Compound; Case; Method; Remark; Result
clean Pt(111) surface; "H2 adsorbed on a full inhibitor layer of butanethiol (bound by BuSH → C4H9S* + ½ H2; 5.4 per nm²), surface cell area 1.67 nm²"; r2SCAN+rVV10; the reference surface relaxed to a lower form; "interatomic distance of the closest molecule–surface hydrogen–hydrogen pair 2.64 angstrom; Bader charge of the adsorbate 0.00 e"
bare NiAl(110); tricarbonyl(2,3-dimethylbutadiene)ruthenium adsorbed, 0.92 nm² cell; transition-state theory on r2SCAN+rVV10; "not checked against measurements; the adsorbed molecule has a nearly broken bond"; "Arrhenius parameter Ea of molecular desorption at 250 °C 1.62 eV; log10(A_des / s⁻¹) for molecular desorption at 250 °C 19.9; lg(k_des/s⁻¹), molecular desorption, T = 150 °C 0.6; lg(k_des/s⁻¹), molecular desorption, T = 250 °C 4.3; lg(k_des/s⁻¹), molecular desorption, T = 350 °C 6.8; lg(k_des/s⁻¹), molecular desorption, T = 450 °C 8.6"
clean Ru(0001) surface; "tetrakis(dimethylamido)hafnium adsorbed on a full inhibitor layer of p-toluidine (bound by toluidine → C7H8N* + ½ H2; 1.9 per nm²), surface cell area 1.57 nm²"; transition-state theory on rev-vdW-DF2//r2SCAN+rVV10; "not checked against measurements; with estimated vibrations"; lg(k_des/s⁻¹), molecular desorption, T = 150 °C 11.9
amorphous HfO₂ with 6.7 OH/nm²; "reaction Hf(NMe2)4 → HfC8H24N4(H)* (in which the surface's O-H bond parts, with what it took from the surface in brackets; Hf(NMe2)4 = tetrakis(dimethylamido)hafnium) at a full inhibitor layer of butyl(dimethylamino)dimethylsilane (bound by SiMe2(nBu)(NMe2) + H* → SiC6H15* + C2H7N; 2.5 per nm²), in-plane cell area 1.19 nm², pressure of the gas 10 Pa"; transition-state theory on rev-vdW-DF2//r2SCAN+rVV10; "not checked against measurements; a product has no bond to the surface, and might desorb; one patch of a glass that a learned potential made; with estimated vibrations"; log10 of the backward rate constant (s⁻¹) at 250 °C 9.3
clean (100)-oriented TiN surface; "reaction C2H5S2* → C2H4 + HS* + S* at a full inhibitor layer of 1,2-ethanedithiol (bound by ethanedithiol → C2H5S2* + ½ H2; 3.4 per nm²), surface cell area 1.78 nm²"; r2SCAN+rVV10; "a structure isn't fully relaxed; the reference surface relaxed to a lower form"; "S–C separation at the saddle point for the bond that breaks 2.42 angstrom; lower bound on the imaginary frequency of the transition state 471 1/cm; zero-point energy (ZPE) correction to the activation barrier -0.13 eV"
H/Si₀.₅Ge₀.₅(100)-(2×1) (two H per dimer, one on each atom); (tert-butyl)phosphine adsorbed, in-plane cell area 1.22 nm², pressure of the gas 10 Pa; transition-state theory on ωB97M-V//r2SCAN+rVV10; "not checked against measurements; one random arrangement of the alloy"; lg θeq for molecular adsorption at 250 °C, with no reactions considered -8.4
bare Cu(100); "reaction Hf(NMe2)4 → C8H23HfN4* + H* (by C-H scission; Hf(NMe2)4 = tetrakis(dimethylamido)hafnium) at a full inhibitor layer of butanethiol (bound by BuSH → C4H9S* + ½ H2; 5.9 per nm²), less one molecule per cell,, 1.01 nm² cell, gas at 10 Pa"; transition-state theory on optB88-vdW//r2SCAN+rVV10; "not checked against measurements; a higher saddle may lie on the way; a product has no bond to the surface, and might desorb; the reference layer relaxed to a lower form; with estimated vibrations"; log10 of the backward rate constant (s⁻¹) at 250 °C -3.2
amorphous Si₃N₄, surface groups: 4.3 NH₂/nm² + 4.3 NH/nm²; "HfCl4 adsorbed on a full inhibitor layer of phenol (bound by phenol → C6H5O* + H*; 1.7 per nm²), less one molecule per cell,, surface cell area 1.16 nm²"; optB88-vdW//r2SCAN+rVV10; "not checked against measurements; one patch of a glass that a learned potential made; the slab has a lower form"; non-dissociative adsorption energy (negative if bound) -2.00 eV
(0001) surface of wurtzite CoO bearing 5.7 bridging OH groups per square nanometre, representing cobalt native oxide; "reaction [C4H9S]* + Ru(tmm)(CO)3 → [C4H9S]Ru(tmm)(CO)2* + CO (Ru(tmm)(CO)3 = tricarbonyl(trimethylenemethane)ruthenium) at a full inhibitor layer of butanethiol (bound by BuSH + OH* → C4H9S* + H2O; 5.7 per nm²), in-plane cell area 1.40 nm², pressure of the gas 10 Pa"; transition-state theory on optB88-vdW//r2SCAN+rVV10; "not checked against measurements; from a constrained structure, not a true saddle; the final products' energy is unknown; this method nearly closes the oxide's gap; with estimated vibrations"; "log10 of the site-normalized net reaction rate in s⁻¹ at 150 °C, with competing channels neglected -74.1; log10 of the site-normalized net reaction rate in s⁻¹ at 250 °C, with competing channels neglected -60.0; log10 of the site-normalized net reaction rate in s⁻¹ at 350 °C, with competing channels neglected -50.5"
Si(110), with one H on each top Si atom; reaction Si-H* + Ge2H6 → Si-GeH3* + GeH4, 1.25 nm² cell, gas at 10 Pa; transition-state theory on ωB97M-V//r2SCAN+rVV10; "r2SCAN+rVV10 missed its lab check on sticking probabilities; a lower path may exist; with estimated vibrations"; "activation energy of the reaction from the adsorbed state, from the local Arrhenius slope at 250 °C 2.78 eV; log10 of the rate constant from the adsorbed state in s⁻¹ at 250 °C -14.7; log10 of the reaction probability at 250 °C -28.0"
amorphous Al₂O₃ with 7.2 OH/nm²; "bis(acetylacetonato)dioxomolybdenum adsorbed on a full inhibitor layer of acetic acid (bound by AcOH + OH* → C2H3O2* + H2O; 5.4 per nm²), surface cell area 1.11 nm²"; transition-state theory on rev-vdW-DF2//r2SCAN+rVV10; "not checked against measurements; crowded by its periodic images; one patch of a glass that a learned potential made; the reference layer relaxed to a lower form; the slab has a lower form; with estimated vibrations"; "Arrhenius parameter Ea of molecular desorption at 250 °C 0.68 eV; lg(k_des/s⁻¹), molecular desorption, T = 150 °C 10.5; lg(k_des/s⁻¹), molecular desorption, T = 250 °C 12.0; lg(k_des/s⁻¹), molecular desorption, T = 350 °C 13.1"
amorphous SiO2 with 4.1 OH per nm²; "reaction O-[C5H10F3Si]* + MoCl5 → O-MoCl4* + [C5H10F3Si]Cl at a full inhibitor layer of (dimethylamino)dimethyl(3,3,3-trifluoropropyl)silane (bound by SiMe2(C2H4CF3)(NMe2) + H* → SiC5H10F3* + C2H7N; 2.1 per nm²), 1.45 nm² cell, gas at 10 Pa"; transition-state theory on HSE06-D3(BJ)//r2SCAN+rVV10; "not checked against measurements; one patch of a glass that a learned potential made; the slab has a lower form; with estimated vibrations"; "log10 of the site-normalized net reaction rate in s⁻¹ at 250 °C, with competing channels neglected -17.0; log10 of the site-normalized net reaction rate in s⁻¹ at 400 °C, with competing channels neglected -13.3; log10 of the site-normalized net reaction rate in s⁻¹ at 550 °C, with competing channels neglected -11.0"
bare cubic-phase TaN(100) with a distortion; "reaction C4H10O3P* + H2O → BuPO3H2 + OH* at a full inhibitor layer of butylphosphonic acid (bound by BuPO3H2 → PC4H10O3* + ½ H2; 5.2 per nm²), surface cell area 1.54 nm²"; r2SCAN+rVV10; "the ideal slab's distortion is peculiar to this cell; the reference surface relaxed to a lower form"; "dTS(H–O) of the bond formed in the reaction 1.01 angstrom; O–H separation at the saddle point for the bond that breaks 1.62 angstrom; shorter of the two scissile oxygen–tantalum bond distances at the transition state 2.21 angstrom; longer of the two scissile O–Ta bond lengths in the TS geometry 3.97 angstrom; lower bound on the imaginary frequency of the transition state 122 1/cm; ZPE contribution to the energy of the transition state measured from the separated reactants 0.07 eV"
clean W(110) surface; "reaction Hf(MeCp)2Me2 → C14H19Hf* + H* (by C-H scission; Hf(MeCp)2Me2 = dimethylbis(methylcyclopentadienyl)hafnium) at a full inhibitor layer of acetic acid (bound by AcOH → C2H3O2* + ½ H2; 7.4 per nm²), in-plane cell area 1.48 nm², pressure of the gas 10 Pa"; transition-state theory on optB88-vdW//r2SCAN+rVV10; "not checked against measurements; from a constrained structure, not a true saddle; the inhibitors move aside, over an unknown barrier; with estimated vibrations"; log10 of the reaction probability at 250 °C -47.2
clean Co(0001) surface; bis(tert-butylimido)bis(dimethylamido)molybdenum adsorbed, surface cell area 1.47 nm²; transition-state theory on r2SCAN+rVV10; -; "Arrhenius parameter Ea of molecular desorption at 250 °C 2.80 eV; log10(A_des / s⁻¹) for molecular desorption at 250 °C 23.2; lg(k_des/s⁻¹), molecular desorption, T = 150 °C -10.2; lg(k_des/s⁻¹), molecular desorption, T = 250 °C -3.8; lg(k_des/s⁻¹), molecular desorption, T = 350 °C 0.5; lg(k_des/s⁻¹), molecular desorption, T = 450 °C 3.6"
bare CoSi₂(111) with the surface stacking sequence Si/Co/Si; MoF6 adsorbed, surface cell area 1.10 nm²; transition-state theory on rev-vdW-DF2//r2SCAN+rVV10; "not checked against measurements; includes a rearrangement of the surface; the adsorbed molecule has a nearly broken bond"; "Arrhenius parameter Ea of molecular desorption at 250 °C 1.43 eV; lg(k_des/s⁻¹), molecular desorption, T = 150 °C -0.9; lg(k_des/s⁻¹), molecular desorption, T = 250 °C 2.4; lg(k_des/s⁻¹), molecular desorption, T = 350 °C 4.6; lg(k_des/s⁻¹), molecular desorption, T = 450 °C 6.1"
amorphous Ta₂O₅ with 4.7 OH/nm²; "reaction [C4H10O3P]* + Ru(tmm)(CO)3 → [C4H10O3P]Ru(tmm)(CO)2* + CO (Ru(tmm)(CO)3 = tricarbonyl(trimethylenemethane)ruthenium) at a full inhibitor layer of butylphosphonic acid (bound by BuPO3H2 + OH* → PC4H10O3* + H2O; 4.7 per nm²), in-plane cell area 1.27 nm², pressure of the gas 10 Pa"; transition-state theory on rev-vdW-DF2//r2SCAN+rVV10; "not checked against measurements; a higher saddle may lie on the way; from a constrained structure, not a true saddle; one patch of a glass that a learned potential made; the separated products may be too high; the slab has a lower form; with estimated vibrations"; "log10 of the site-normalized net reaction rate in s⁻¹ at 150 °C, with competing channels neglected -31.4; log10 of the site-normalized net reaction rate in s⁻¹ at 250 °C, with competing channels neglected -25.6; log10 of the site-normalized net reaction rate in s⁻¹ at 350 °C, with competing channels neglected -21.6"
a-MoO₃ with 4.1 OH/nm² (Mo native oxide model); bis(ethylbenzene)molybdenum adsorbed, surface cell area 1.46 nm²; transition-state theory on r2SCAN+rVV10; "not checked against measurements; one patch of a glass that a learned potential made"; "Arrhenius parameter Ea of molecular desorption at 250 °C 2.51 eV; log10(A_des / s⁻¹) for molecular desorption at 250 °C 18.8; lg(k_des/s⁻¹), molecular desorption, T = 150 °C -11.0; lg(k_des/s⁻¹), molecular desorption, T = 250 °C -5.3; lg(k_des/s⁻¹), molecular desorption, T = 350 °C -1.4; lg(k_des/s⁻¹), molecular desorption, T = 450 °C 1.3"
model native oxide of W: a-WO₃, 4.1 OH nm⁻²; reaction O-H* + Ru(EtCp)(dmpd) → O-Ru(EtCp)* + Hdmpd (Ru(EtCp)(dmpd) = (2,4-dimethylpentadienyl)(ethylcyclopentadienyl)ruthenium), in-plane cell area 1.46 nm², pressure of the gas 10 Pa; transition-state theory on r2SCAN+rVV10; "not checked against measurements; one patch of a glass that a learned potential made"; "−kB d ln k_des/d(1/T) of the gaseous product at 250 °C 1.30 eV; log₁₀ of the Arrhenius prefactor for desorption of the gaseous reaction product, in s⁻¹, at 250 °C 20.3; common logarithm of k_des in s⁻¹ for the volatile product at 250 °C 7.7"
clean (110)-oriented RuO₂ surface; "HfCl4 adsorbed on a full inhibitor layer of aniline (bound by aniline → C6H6N* + H*; 1.7 per nm²), less one molecule per cell,, surface cell area 1.18 nm²"; transition-state theory on r2SCAN+rVV10; "not checked against measurements; r2SCAN+rVV10's magnetism here may be an artefact; with estimated vibrations"; "Arrhenius parameter Ea of molecular desorption at 250 °C 3.33 eV; log10(A_des / s⁻¹) for molecular desorption at 250 °C 18.3; lg(k_des/s⁻¹), molecular desorption, T = 150 °C -21.4; lg(k_des/s⁻¹), molecular desorption, T = 250 °C -13.8; lg(k_des/s⁻¹), molecular desorption, T = 350 °C -8.7"
Ru(0001) surface with complete fcc-hollow H coverage against amorphous SiO₂ with an OH density of 4.1 nm⁻²; initial uptake of tricarbonyl(trimethylenemethane)ruthenium with no inhibitor, precursor supplied at 10 Pa; transition-state theory on r2SCAN+rVV10 (no better than guessing on published processes); "this method missed its lab check on sticking probabilities; first steps on ideal surfaces, not a film's selectivity; one patch of a glass that a learned potential made; the limits are for a further step that takes 1 s or no time; the reference surface relaxed to a lower form; the slab has a lower form; this approach missed its lab check on selectivity"; "lower bound of log₁₀(rA/rB) with A = H-covered Ru and B = SiO₂ at 250 °C -8.1; lower bound of log₁₀(rA/rB) with A = H-covered Ru and B = SiO₂ at 350 °C -8.7; upper limit of the log₁₀ uptake-rate ratio, H-covered Ru to SiO₂, at 250 °C -5.0; upper limit of the log₁₀ uptake-rate ratio, H-covered Ru to SiO₂, at 350 °C -2.0"
(0001)-oriented hexagonal La₂O₃ with a hydroxyl-terminated surface carrying 10.0 OH sites per nm²; "reaction HfCl4 → HfCl3* + Cl* at a full inhibitor layer of butanethiol (bound by BuSH + OH* → C4H9S* + H2O; 5.8 per nm²), less one molecule per cell,, surface cell area 1.20 nm²"; r2SCAN+rVV10; "other bonds change too; the inhibitors move aside, over an unknown barrier; the slab has a lower form; the surface has many forms, and lower ones may exist"; "Hf–O distance between the reacting atoms in the transition state 2.08 angstrom; Cl–La distance between the reacting atoms in the transition state 2.89 angstrom; Hf–Cl distance between the reacting atoms in the transition state 3.43 angstrom; O–La distance between the reacting atoms in the transition state 4.04 angstrom"
clean Rh(111) surface; "MoCl5 adsorbed on a full inhibitor layer of (dimethylamino)trimethylsilane (bound by SiMe3(NMe2) → SiC5H14N* + ½ H2; 2.0 per nm²), less one molecule per cell,, in-plane cell area 0.99 nm², pressure of the gas 10 Pa"; transition-state theory on rev-vdW-DF2//r2SCAN+rVV10; "not checked against measurements; its electronic state is in doubt; r2SCAN+rVV10's magnetism here may be an artefact; with estimated vibrations"; lg θeq for molecular adsorption at 400 °C, with no reactions considered 0.0